DFT results

According to DFT-r2SCAN, fcc Cu Σ3(111)[1-10] symmetrical tilt grain boundary with F solute (one solute per 0.66 nm² of boundary area) (remark: this method missed its lab check) has a segregation energy from a substitutional site in bulk Cu (negative if bound) (most stable site) of 0.00 eV. At the r2SCAN+rVV10 level, the reaction In* + 3 F* + 2 HBr(g) → In vacancy + InFBr2(g) + 2 HF(g) at a top In atom (originally bonded to 6 F) on InF3(01-12) (lateral cell area of 1.17 nm²) (remark: this method missed its lab check on which materials etch) shows an overall reaction energy per atom removed of 3.36 eV. At the r2SCAN+rVV10 level, a tetragonal KNbO3(001) thin film (space group P4mm) with silver (001) top and bottom electrodes shorted together (16 cation planes thick, ending in NbO2 below and KO above, fcc Ag strained to fit the film, abrupt single-domain model, polarized toward the top interface, reached by spontaneous reversal from the opposite polarity, planes counted from the interface that the polarization points away from) (remark: not checked against measurements) shows an out-of-plane polar cation-anion offset in cation plane 13 of 0.20 Å, an out-of-plane polar cation-anion offset in cation plane 14 of 0.15 Å, an out-of-plane polar cation-anion offset in cation plane 15 of 0.20 Å and an out-of-plane polar cation-anion offset in cation plane 16 of 0.03 Å. At the r2SCAN on r2SCAN+rVV10 geometries level, a freestanding HfO2 membrane with (101) faces and 12 cation layers, derived from the monoclinic P21/c polymorph (uncovered surfaces) (remark: not checked against measurements) shows a surface energy (mean of both faces) of 1.9 J/m², an energy relative to the bulk monoclinic (P21/c) phase of 397.8 meV per cation and a magnitude of the difference between its faces' vacuum levels of 0.01 eV. At the HSE06 + Boltzmann transport with a constant relaxation time level, Li2AuTl (space group F-43m, No. 216) (DFT-r2SCAN optimised crystal structure) (remark: the same calculation in r2SCAN missed its lab check on Hall coefficients for a constant mean free path; the lattice has imaginary phonons at 295 K in one or more functionals) shows an ordinary weak-field Hall coefficient at 295 K (negative if electron-like) of 1.27 ×10⁻¹⁰ m³/C. According to PBEsol on HSE06 geometries, C on O's site in alpha-quartz SiO2 (space group P3221) (charge -1, spin 1/2, about C1 symmetry, nucleus: Si with 3 O at 1.64 to 1.65 Å and 1 C at 1.74 Å, 1.74 Å from the atom with the most spin) has a net spin on the atom (in its Voronoi cell) of 0.043 electrons. According to rev-vdW-DF2//r2SCAN+rVV10, the reaction [CHO2]* + Ru(EtCp)2 → EtCp* + [CHO2]Ru(EtCp) (Ru(EtCp)2 = bis(ethylcyclopentadienyl)ruthenium) at a full inhibitor layer of HCOOH (bound by HCOOH + NH2* → CHO2* + NH3; 4.3 per nm²), less one molecule per cell, on NH2/NH-terminated amorphous Si3N4 (4.3 NH2/nm², 4.3 NH/nm²) (lateral cell area: 1.16 nm²) (remark: not checked against measurements; a higher saddle may lie on the way; crowded by its periodic images; from a constrained structure, not a true saddle; its edge-sharing tetrahedra may be unusually reactive; one patch of a glass that a learned potential made; the slab has a lower form) has an activation barrier (from the adsorbed state) of 4.16 eV. According to B2GP-PLYP-D3(BJ)//ωB97X-D3(BJ), the reaction ZrCl4(C2H4)(g) + e⁻ → ZrCl4⁻(g) + C2H4⁺(g) + e⁻ (remark: not checked against measurements) has a thermochemical threshold energy at 0 K of 8.99 eV. At the r2SCAN-D4//ωB97X-D3(BJ) level, the gas-phase dissociative ionization e⁻ + GaF3(SMe2) → GaF2(SMe2)⁺ + F + 2 e⁻ (remark: not checked against measurements) shows a thermochemical threshold energy at 0 K of 12.37 eV. At the PBE0-D3(BJ)//ωB97X-D3(BJ) level, the vapor-phase elimination of atomic H from GeH3(NH2) to give GeH2(NH2) (remark: not checked against measurements) shows a bond dissociation energy at 0 K of 3.28 eV. According to r2SCAN+rVV10, P42/nmc tetragonal HfO2, Ca on 6.25% of cation sites, compensating O vacancies on 3.12% of O sites (cell and ions relaxed to zero stress, single Hf30Ca2O62 SQS cell) (remark: the tetragonal cell is distorted, and is tetragonal only on average) has a volume per cation site of 33.22 Å³. According to RPBE//rev-vdW-DF2, SiH3* → SiH2* + H* on Ru(10-11) has an activation barrier from the adsorbed reactant of 0.06 eV.